First-principles data

La3Y (P-6m2) by DFT (r2SCAN) => plasma frequency 2.77 eV, rms Fermi velocity 2.90 ×10⁵ m/s, resistivity times mean free path 19.9 ×10⁻¹⁶ Ω m², lowest plasma frequency 2.71 eV, highest plasma frequency 2.89 eV, resistivity times mean free path along best axis 18.6 ×10⁻¹⁶ Ω m²
Cr2Pt8P (P4/mmm) by DFT (r2SCAN) => plasma frequency 3.95 eV, rms Fermi velocity 3.11 ×10⁵ m/s, resistivity times mean free path 12.2 ×10⁻¹⁶ Ω m², lowest plasma frequency 2.86 eV, highest plasma frequency 4.39 eV, resistivity times mean free path along best axis 10.3 ×10⁻¹⁶ Ω m²
TiTa₂Ge₂ (P4/mbm, #127) by DFT (r2SCAN) => plasma frequency 2.44 eV, rms Fermi velocity 3.78 ×10⁵ m/s, resistivity times mean free path 33.9 ×10⁻¹⁶ Ω m², lowest plasma frequency 2.36 eV, highest plasma frequency 2.60 eV, resistivity times mean free path along best axis 29.8 ×10⁻¹⁶ Ω m²
RhIrGe2 (Pmn21) by DFT (r2SCAN) => plasma frequency 4.71 eV, rms Fermi velocity 5.27 ×10⁵ m/s, resistivity times mean free path 12.3 ×10⁻¹⁶ Ω m², lowest plasma frequency 3.03 eV, highest plasma frequency 6.27 eV, resistivity times mean free path along best axis 7.52 ×10⁻¹⁶ Ω m²
YTi2Rh3 (P4/mmm) by DFT (r2SCAN) => plasma frequency 3.04 eV, rms Fermi velocity 3.02 ×10⁵ m/s, resistivity times mean free path 18.5 ×10⁻¹⁶ Ω m², lowest plasma frequency 1.62 eV, highest plasma frequency 3.54 eV, resistivity times mean free path along best axis 14.1 ×10⁻¹⁶ Ω m²
Ni2Ge3 (Pnma) by DFT (r2SCAN) => plasma frequency 3.90 eV, rms Fermi velocity 6.42 ×10⁵ m/s, resistivity times mean free path 21.5 ×10⁻¹⁶ Ω m², lowest plasma frequency 1.91 eV, highest plasma frequency 5.04 eV, resistivity times mean free path along best axis 12.6 ×10⁻¹⁶ Ω m²
La3CSb (Pm-3m) by r2SCAN+rVV10 => plasma frequency 4.25 eV, rms Fermi velocity 5.20 ×10⁵ m/s, resistivity times mean free path 14.5 ×10⁻¹⁶ Ω m²
MnPdAu₂ (P4/mmm, #123) by DFT (r2SCAN) => plasma frequency 4.74 eV, rms Fermi velocity 8.12 ×10⁵ m/s, resistivity times mean free path 19.3 ×10⁻¹⁶ Ω m², lowest plasma frequency 3.30 eV, highest plasma frequency 5.31 eV, resistivity times mean free path along best axis 15.6 ×10⁻¹⁶ Ω m²
HfBe₅ (P6/mmm, #191) by DFT (r2SCAN) => plasma frequency 3.86 eV, rms Fermi velocity 4.63 ×10⁵ m/s, resistivity times mean free path 18.1 ×10⁻¹⁶ Ω m², lowest plasma frequency 3.72 eV, highest plasma frequency 3.93 eV, resistivity times mean free path along best axis 16.9 ×10⁻¹⁶ Ω m²
ThCo₂As₂ (P4/nmm, #129) by DFT (r2SCAN) => plasma frequency 3.23 eV, rms Fermi velocity 4.55 ×10⁵ m/s, resistivity times mean free path 22.2 ×10⁻¹⁶ Ω m², lowest plasma frequency 1.28 eV, highest plasma frequency 3.85 eV, resistivity times mean free path along best axis 15.6 ×10⁻¹⁶ Ω m²
Sc2CuIn (P4/mmm) by DFT (r2SCAN) => plasma frequency 4.08 eV, rms Fermi velocity 4.50 ×10⁵ m/s, resistivity times mean free path 13.6 ×10⁻¹⁶ Ω m², lowest plasma frequency 3.65 eV, highest plasma frequency 4.28 eV, resistivity times mean free path along best axis 12.5 ×10⁻¹⁶ Ω m²
V₂RuGe (P2₁/m, #11) by DFT (r2SCAN) => plasma frequency 3.33 eV, rms Fermi velocity 2.90 ×10⁵ m/s, resistivity times mean free path 14.1 ×10⁻¹⁶ Ω m², lowest plasma frequency 2.05 eV, highest plasma frequency 4.51 eV, resistivity times mean free path along best axis 8.02 ×10⁻¹⁶ Ω m²
ScNi5Si2 (Immm) by DFT (r2SCAN) => plasma frequency 3.18 eV, rms Fermi velocity 3.12 ×10⁵ m/s, resistivity times mean free path 17.4 ×10⁻¹⁶ Ω m², lowest plasma frequency 3.08 eV, highest plasma frequency 3.34 eV, resistivity times mean free path along best axis 13.3 ×10⁻¹⁶ Ω m²
MnAl₂Si (P6₃/mmc, #194) by DFT (r2SCAN) => plasma frequency 3.08 eV, rms Fermi velocity 4.04 ×10⁵ m/s, resistivity times mean free path 21.7 ×10⁻¹⁶ Ω m², lowest plasma frequency 1.91 eV, highest plasma frequency 3.52 eV, resistivity times mean free path along best axis 17.0 ×10⁻¹⁶ Ω m²
RhCu (P4/nmm, #129) by DFT (r2SCAN) => plasma frequency 4.92 eV, rms Fermi velocity 3.72 ×10⁵ m/s, resistivity times mean free path 8.46 ×10⁻¹⁶ Ω m², lowest plasma frequency 4.55 eV, highest plasma frequency 5.10 eV, resistivity times mean free path along best axis 7.88 ×10⁻¹⁶ Ω m²
UTe₂Br (C2/m, #12) by r2SCAN+rVV10 => plasma frequency 1.45 eV, rms Fermi velocity 2.81 ×10⁵ m/s, resistivity times mean free path 69.2 ×10⁻¹⁶ Ω m², lowest plasma frequency 0.23 eV, highest plasma frequency 2.38 eV, resistivity times mean free path along best axis 26.0 ×10⁻¹⁶ Ω m²